{"formula": "AlLu2O6Sc", "sg": "P4/mmm", "xc": "PBE", "formation energy [eV atom⁻¹]": -3.00}
{"formula": "ordered Cd0.5Zn0.5Te", "sg": "P3m1", "xc": "PBEsol", "remark": "without LO-TO splitting", "highest-frequency Γ mode without LO–TO splitting [cm-1]": 175}
{"formula": "beta-GaSe", "sg": "P63/mmc", "xc": "PBEsol+D3(BJ)", "direction-averaged hole mass mh (harmonic mean) [mₑ]": 0.191, "observed": "hole mass = 0.8 m_e (hexagonal, in the basal plane)"}
{"formula": "rocksalt scandium phosphide", "sg": "Fm-3m", "xc": "PBE", "average DOS within approximately ±0.2 eV of the Fermi level [states/eV per atom]": 0.127}
{"formula": "BPd2", "sg": "I4/mcm", "case": "cell parameters taken from Ni2B", "xc": "PBE", "calculated band gap Eg [eV]": 0.00}
{"formula": "HfPdTe2S2", "sg": "P2/m", "xc": "r2SCAN", "formation energy [eV atom⁻¹]": -0.71}
{"formula": "KTlCl2", "sg": "P-3m1", "case": "on the lattice of KTlBr2", "xc": "MACE-MPA-0 (machine-learned potential)", "elastic stiffness c44 [GPa]": 6.08, "ν_VRH": 0.292, "isotropic aggregate VP [km s⁻¹]": 2.691, "speed of sound (shear waves, polycrystal) [km s⁻¹]": 1.460, "Debye temperature (elastic) [K]": 144.1}
{"formula": "LiCoSc2", "sg": "Fm-3m", "case": "on the lattice of LiRhSc2", "xc": "r2SCAN", "remark": "doubtful: differences from other cells or methods may come from unequal k-meshes, smearings or other settings; without LO-TO splitting", "highest-frequency Γ mode without LO–TO splitting [cm-1]": 400}
{"formula": "Co2Fe3MnPt2", "sg": "Pmmm", "xc": "PBEsol", "remark": "doubtful", "magnetic moment per atom [μB/atom]": 1.91}
{"formula": "B2NP", "sg": "R3m", "xc": "r2SCAN", "direction-averaged hole mass mh (harmonic mean) [mₑ]": 0.286}
{"formula": "LiGaSSe", "sg": "I212121", "xc": "PBE", "average volume per atom [Å³/atom]": 22.4}
{"formula": "In3La", "sg": "Pm-3m", "xc": "PET-MAD-S 1.6 (machine-learned potential)", "average volume per atom [Å³/atom]": 26.6}
{"formula": "ordered PtSi0.5Ge0.5", "sg": "Pmc2_1", "case": "-0.75% [100] uniaxial strain", "xc": "PBE", "average volume per atom [Å³/atom]": 16.1}
{"formula": "La2AgCuSi2", "sg": "P-6m2", "case": "+1.6% uniaxial strain along [0001], other dimensions held", "xc": "PBEsol", "average DOS within approximately ±0.2 eV of the Fermi level [states/eV per atom]": 0.684, "strain-induced change in total energy [meV per atom]": 1.883, "tension-positive uniaxial stress [GPa]": 1.701}
{"formula": "Fe7Ru", "sg": "P-6m2", "xc": "PET-OMat-S (machine-learned potential)", "formation energy [eV atom⁻¹]": 0.08}
{"formula": "AlInN3Sc", "sg": "P3m1", "xc": "PET-OMAD-S (machine-learned potential)", "formation energy [eV atom⁻¹]": -1.01}